derived from AMSET without the carriers' screening of phonons (r2SCAN's bands fitted to HSE06's, with spin-orbit coupling), and from the phonons' Boltzmann equation (r2SCAN+rVV10) gives monoclinic Mo$_{3}$Te$_{2}$Se$_{4}$ (space group C2/c) (temperature: 300) a peak n-type ZT at 900 K with the lattice thermal conductivity scaled from 300 K of 0.79.

derived from AMSET without the carriers' screening of phonons (r2SCAN's bands fitted to HSE06's, with spin-orbit coupling), and from the phonons' Boltzmann equation (r2SCAN) gives monoclinic Pd$_{3}$TeO$_{6}$ (space group C2/m) (temperature: 300) a peak n-type ZT at 900 K with the lattice thermal conductivity scaled from 300 K of 0.15.

derived from AMSET without the carriers' screening of phonons (r2SCAN's bands fitted to HSE06's, with spin-orbit coupling), and from the phonons' Boltzmann equation (r2SCAN+U) gives monoclinic PbCu$_{2}$O$_{2}$ (space group C2/c) (temperature: 300) a peak n-type ZT at 900 K with the lattice thermal conductivity scaled from 300 K of 0.4.

derived from AMSET without the carriers' screening of phonons (r2SCAN's bands fitted to HSE06's, with spin-orbit coupling), and from the phonons' Boltzmann equation (r2SCAN+U) predicts that tetragonal TlCuO (space group I4$_{1}$/a) (temperature: 900, bands: hse06, carriers: electrons, doping: 19) has a peak n-type ZT at 900 K with the lattice thermal conductivity scaled from 300 K of 1.01.

derived from AMSET without the carriers' screening of phonons (r2SCAN's bands fitted to HSE06's, with spin-orbit coupling), and from the phonons' Boltzmann equation (r2SCAN+rVV10) predicts that PbSn3Se4 (space group P21/m) (temperature: 300) has a peak n-type ZT at 900 K with the lattice thermal conductivity scaled from 300 K of 2.36.

derived from AMSET without the carriers' screening of phonons (r2SCAN's bands fitted to HSE06's, with spin-orbit coupling), and from the phonons' Boltzmann equation (r2SCAN+rVV10) gives cubic CdTe$_{2}$ (space group Pa-3) (temperature: 300) a peak n-type ZT at 900 K with the lattice thermal conductivity scaled from 300 K of 2.28.

derived from AMSET without the carriers' screening of phonons (r2SCAN's bands fitted to HSE06's, with spin-orbit coupling), and from the phonons' Boltzmann equation (r2SCAN) predicts that KInSiTe4 (space group I222) (temperature: 300) has a peak n-type ZT at 900 K with the lattice thermal conductivity scaled from 300 K of 0.95.

derived from AMSET without the carriers' screening of phonons (r2SCAN's bands fitted to HSE06's, with spin-orbit coupling), and from the phonons' Boltzmann equation (r2SCAN) gives orthorhombic GeO (space group P2$_{1}$2$_{1}$2$_{1}$) a peak n-type ZT at 900 K with the lattice thermal conductivity scaled from 300 K of 0.38.

derived from AMSET without the carriers' screening of phonons (r2SCAN's bands fitted to HSE06's, with spin-orbit coupling), and from the phonons' Boltzmann equation (r2SCAN) gives β′-MoO3 (space group P21/c) (temperature: 300) a peak n-type ZT at 900 K with the lattice thermal conductivity scaled from 300 K of 0.28.

derived from AMSET without the carriers' screening of phonons (r2SCAN's bands fitted to HSE06's, with spin-orbit coupling), and from the phonons' Boltzmann equation (r2SCAN) predicts that tetragonal AgScTe$_{2}$ (space group P-42$_{1}$m) has a peak n-type ZT at 900 K with the lattice thermal conductivity scaled from 300 K of 2.41.

derived from AMSET without the carriers' screening of phonons (r2SCAN's bands fitted to HSE06's, with spin-orbit coupling), and from the phonons' Boltzmann equation (r2SCAN) gives tetragonal RbBaYWO$_{6}$ (space group P4$_{2}$/mmc) a peak n-type ZT at 900 K with the lattice thermal conductivity scaled from 300 K of 0.42.

derived from AMSET without the carriers' screening of phonons (r2SCAN's bands fitted to HSE06's, with spin-orbit coupling), and from the phonons' Boltzmann equation (r2SCAN+rVV10) gives AgCuMgGeTe4 (space group I-4) (temperature: 900, bands: hse06, carriers: electrons, doping: 19) a peak n-type ZT at 900 K with the lattice thermal conductivity scaled from 300 K of 1.46.